Simulation summary

Calculations on CuFeI2Cl2 [C2] with HSE06 yield a magnitude of the largest Fe magnetic moment within atomic spheres of 3.82 Bohr magnetons, a magnitude of the largest I magnetic moment within atomic spheres of 0.13 Bohr magnetons and a magnitude of the largest Cl magnetic moment within atomic spheres of 0.12 Bohr magnetons.